Calculated properties

Formula, Space group, System, Theory, Remark, Result
the gas-phase dissociative ionization e⁻ + Sn(dmamp) → Sn⁺ + dmamp + 2 e⁻, -, dmamp: 1-dimethylamino-2-methyl-2-propoxo, B2GP-PLYP-D3(BJ)//ωB97X-D3(BJ), not checked against measurements, thermodynamic threshold energy at 0 K 11.03 eV
GaP (gallium phosphide), F-43m, "1/2[110](001) slip, interplanar spacing 1.36 Å at the slip plane", DFT (r2SCAN), not checked against measurements, γ_usf with in-plane atomic positions held fixed and relaxation along the plane normal 2793 mJ/m²; position of the unstable stacking fault as a fraction of the slip vector (normal relaxation only) 0.5; ideal shear strength (atoms relaxed only normal to the slip plane) 25.81 GPa
"SiF2 adsorbed on hydroxylated α-Al2O3(0001), with 15.3 bridging OH per nm²", -, "coverage 0.73 per nm², intact", r2SCAN+rVV10, -, "total Bader charge summed over the adsorbate atoms, net of nuclear charge 0.03 e; vacuum level shift ΔE_vac due to adsorption 0.85 eV"
Ni(CO)4* on Al/Ni-terminated NiAl(110), -, -, RPBE//rev-vdW-DF2, the same calculation in rev-vdW-DF2 missed its lab check, "surface binding energy of the adsorbate, Eb (negative if bound) 0.63 eV; energy of formation from Ni(s), CH4(g), H2O(g) and H2(g) 8.85 eV"
bond scission H2O(a) → OH(a) + H(a) on Ru(0001) with an ethylbenzene adlayer of 1.3 molecules/nm², -, "1.59 nm² cell, PhEt: ethylbenzene", RPBE//rev-vdW-DF2, not checked against measurements, reaction energy with each species adsorbed separately -0.31 eV
hydrogenated amorphous silicon nitride (SiN:H) with 20% H (modelled as Si44N62H26), -, "reaction Si-H + HBr → Si-Br + H2 of one molecule with one Si-H bond, mean over 3 typical bonds", rev-vdW-DF2 on r2SCAN+rVV10 geometries, "barely checked against measurements; the glass is a bond-switching model; probably about 0.2 eV too low, to judge by coupled cluster on molecules; many such bonds gave no path", saddle-point energy (isolated molecule + pristine glass taken as zero) 1.59 eV; activation barrier ΔE‡ referenced to the molecule's most stable precursor state at the bond 0.69 eV
"Si(100)-(2×1), with one H on each dimer atom", -, "reaction Si-H* + HfCp(OMe)3 → Si-OMe* + HfH(C5H5)(OMe)2 (HfCp(OMe)3 = (cyclopentadienyl)trimethoxohafnium), 1.18 nm² cell", rev-vdW-DF2//r2SCAN+rVV10, r2SCAN+rVV10 missed its lab check on barriers; the saddle covers only part of the step, energy barrier with respect to the adsorbed state 0.65 eV; TS energy relative to separated reactants 0.13 eV
wurtzite AlN, P63mc, "Be on Al's site next to a vacancy of Al, net spin 0 μB at charge 0 and 1 μB at charge -1", HISS, the spin is unsure; may be a broken-symmetry spin state; this method missed its lab check, transition level ε(-/0) measured from the VBM 2.12 eV; transition level ε(-/0) measured down from the CBM 4.50 eV
gas-phase reaction Al(CH3CH(CH2)CH3)2(MeCp) → Al(CH3CH(CH2)CH3)(MeCp)(CH3) + CH3CHCH2, -, -, transition-state theory on ωB97M(2)//PBE0-D3(BJ) with Lindemann falloff, "the same calculation in ωB97M-V missed its lab check on main-group rates; a bond opens before this saddle, over an unknown barrier", "log10 of an upper bound on the rate constant in s⁻¹ at 300 °C, in 100 Pa of N2 -4.0"
orthorhombic Pca2_1 Hf0.5Zr0.5O2 with La and Sc on 6.25% and 6.25% of the cation sites and compensating V_O on 3.12% of the O sites, -, "0 GPa, Hf14Zr14La2Sc2O62 quasirandom supercell, single configuration, single domain, 1-axis on the long axis, 3-axis on the polarization vector as defined from cubic fluorite", r2SCAN+rVV10, not checked against measurements; the polar phase is strongly distorted, "d33 -1.1 pm/V; d31 2.8 pm/V; d32 -3.0 pm/V; d15 4.3 pm/V; d24 11.4 pm/V; effective thin-film piezoelectric constant d33,f, clamped in plane, along c -1.32 pm/V"
gas-phase dissociative ionization e⁻ + RuMeF2 → RuF2 + CH3⁺ + 2 e⁻, -, -, B2GP-PLYP-D3(BJ)//ωB97X-D3(BJ), not checked against measurements, thermodynamic threshold energy at 0 K 11.74 eV
aqueous reaction HF + H16OSi10 (SMILES O[SiH]1[SiH]2[SiH2][SiH]3[SiH2][SiH]([SiH2]2)[SiH2][SiH]1[SiH2]3) → H15FOSi10 (SMILES O[Si]1(F)[SiH]2[SiH2][SiH]3[SiH2][SiH]([SiH2]2)[SiH2][SiH]1[SiH2]3) + H2, -, "in pure water, 1 M undissociated molecules, continuum solvation only", LC-ωPBE-D3(BJ)/SMD//B3LYP-D4, checked against only a few measurements; the continuum hydrates HF too weakly, ΔrG(25 °C) -101.0 kJ mol⁻¹
S substituting for Si at the (112)[1-10] symmetric tilt grain boundary in C11b MoSi2, -, 1.22 solute atoms per nm², RPBE, not checked against measurements, "most-stable-site segregation energy, bulk MoSi2 same-site reference, negative when bound -0.96 eV"
underdense amorphous InGaZnO4 of density 5.24 g/cm³, -, "O atom (neighbours Ga at 1.87 Å (which has 4 O), Zn at 1.90 Å (4 O), Zn at 1.91 Å (4 O)), quenched, defect-free, sample ID 4", DFT (r2SCAN), not checked against measurements; a learned potential made the glass, initial-state O 1s binding energy relative to the average for oxygen in the defect-free film -0.01 eV
bare ZrN(100), -, -, rev-vdW-DF2, the program warned about an electronic state, E_vac − EF 2.7 eV
w-AlN:Gd with Gd at 8.33% of cation sites, -, "stress-free, single Al44Gd4N48 special quasirandom structure, collective polarization reversal through the hexagonal-BN-like intermediate", HSE06 on r2SCAN+rVV10 geometries, 4f levels left out, calculated band gap Eg (at the transition state) 3.9 eV